Simulation summary

Q: What does DD-RSH-CAM give for Au replacing Zn (site 2 of 2) in CdHgS3Zn (Pmm2) (1 out of 4) (remark: doubtful: the moment doesn't fit the electron count, so bands are partly filled on this k-mesh)?
A: The computed largest gap near E_F is 0.746 eV, the computed occupied-unoccupied gap is 0.000 eV, the net spin magnetization integrated over the cell is 0.500 Bohr magnetons and the maximum local spin moment is 0.155 Bohr magnetons.

Task: estimate the HISS result for a neutral O vacancy (site 4 of 4) in Na2SVO4F3 (P-1) (44-atom cell) (remark: doubtful).
Answer: computed largest gap near E_F 4.489 eV